Simulation summary

crystal; system; theory; remark; Bader charge of Hf (ground state) [e]; Bader charge of Hf (with the core hole, counting its charge) [e]
OH-terminated m-HfO2(-111) (terminal OH: 2.3 nm⁻², bridging OH: 2.3 nm⁻²); "surface Hf atom (bonded to 7 O; 1.8 Å below the adsorbate-free surface's top heavy atom) beside reacted EtCOOH (split into C3H5O2 (on Hf) and H (on O)), adsorbed at a surface density of 0.76 × 10¹⁴ per cm²"; r2SCAN on r2SCAN+rVV10 geometries; other products may be lower; 2.67; 2.81